At the PBE0-D3(BJ) on r2SCAN+rVV10 geometries level, one Ar atom in GeSe (amorphous) (at one cell's bottleneck, in a ring of 10 Ge and 6 Se atoms, centred 2.32 Å from the nearest atom of the undisturbed glass, closest contact Ar to Se 2.97 Å) (remark: not checked against measurements; a learned potential made the glass; the top is approximate, as no saddle converged) shows a barrier to permeation (highest point of the easiest path through the glass, relative to the free gas) of 1.03 eV and a barrier to diffusion (highest point of the easiest path through the glass, relative to the lowest site) of 1.26 eV.
At the r2SCAN on r2SCAN+rVV10 geometries level, one Ne atom in Al₃O₃N (amorphous) (at one cell's bottleneck, in a ring of 6 Al, 3 N and 3 O atoms, centred 1.12 Å from the nearest atom of the undisturbed glass, closest contact Ne to Al 2.12 Å) (remark: not checked against measurements; a learned potential made the glass; bonds of the glass change; the top is approximate, as no saddle converged) shows a barrier to permeation (highest point of the easiest path through the glass, relative to the free gas) of 3.62 eV and a barrier to diffusion (highest point of the easiest path through the glass, relative to the lowest site) of 2.92 eV.
According to r2SCAN+rVV10, one N2 molecule in SnO₂ (amorphous) (at one cell's bottleneck, in a ring of 5 Sn and 5 O atoms, centred 1.64 Å from the nearest atom of the undisturbed glass, closest contact N to O 2.26 Å) (remark: not checked against measurements; a learned potential made the glass; bonds of the glass change; for the intact gas, which may also react with the glass) has a barrier to permeation (highest point of the easiest path through the glass, relative to the free gas) of 4.00 eV, a barrier to diffusion (highest point of the easiest path through the glass, relative to the lowest site) of 4.06 eV and a zero-point correction to the barrier to permeation of 0.06 eV.
According to r2SCAN on r2SCAN+rVV10 geometries, one triplet O2 molecule in amorphous Si₄₀O₇₀ (SiOₓ, x = 1.75) (at one cell's bottleneck, in a ring of 7 Si and 7 O atoms, centred 1.99 Å from the nearest atom of the undisturbed glass, closest contact O to O 2.49 Å) (remark: not checked against measurements; the glass is a bond-switching model; the search can miss sites where the gas takes an electron or reacts) has a barrier to permeation (highest point of the easiest path through the glass, relative to the free gas) of 0.95 eV and a barrier to diffusion (highest point of the easiest path through the glass, relative to the lowest site) of 1.06 eV.
According to PBE0-D3(BJ) on r2SCAN+rVV10 geometries, one Ar atom in La₂Si₂O₇ (amorphous) (at one cell's bottleneck, in a ring of 3 La, 2 Si and 5 O atoms, centred 1.73 Å from the nearest atom of the undisturbed glass, closest contact Ar to La 2.68 Å) (remark: not checked against measurements; a learned potential made the glass; bonds of the glass change; one of the path's saddles is unconfirmed, so the barrier may be too low) has a barrier to permeation (highest point of the easiest path through the glass, relative to the free gas) of 2.56 eV and a barrier to diffusion (highest point of the easiest path through the glass, relative to the lowest site) of 1.91 eV.
According to r2SCAN+rVV10, one H2O molecule in Y₂Si₂O₇ (amorphous) (at one cell's bottleneck, in a ring of 3 Y, 3 Si and 6 O atoms, centred 1.95 Å from the nearest atom of the undisturbed glass, closest contact H to O 1.47 Å) (remark: not checked against measurements; a learned potential made the glass; for the intact gas, which may also react with the glass; a lower path may be missing) has a barrier to permeation (highest point of the easiest path through the glass, relative to the free gas) of 0.88 eV, a barrier to diffusion (highest point of the easiest path through the glass, relative to the lowest site) of 2.30 eV and a zero-point correction to the barrier to permeation of 0.11 eV.
At the r2SCAN on r2SCAN+rVV10 geometries level, one Ne atom in Ga₂O₃ (amorphous) (at one cell's bottleneck, in a ring of 5 Ga and 5 O atoms, centred 1.52 Å from the nearest atom of the undisturbed glass, closest contact Ne to O 2.22 Å) (remark: not checked against measurements; a learned potential made the glass; bonds of the glass change) shows a barrier to permeation (highest point of the easiest path through the glass, relative to the free gas) of 2.44 eV and a barrier to diffusion (highest point of the easiest path through the glass, relative to the lowest site) of 2.41 eV.
At the r2SCAN+rVV10 level, one CH4 molecule in GeSe₂ (amorphous) (at one cell's bottleneck, centred 1.84 Å from the nearest atom of the undisturbed glass, closest contact H to Se 2.52 Å) (remark: not checked against measurements; a learned potential made the glass; the gas only turns or shifts at the saddle; the barrier is only a lower bound for its path; a lower path may be missing) shows a barrier to permeation (highest point of the easiest path through the glass, relative to the free gas) of 0.99 eV and a zero-point correction to the barrier to permeation of 0.08 eV.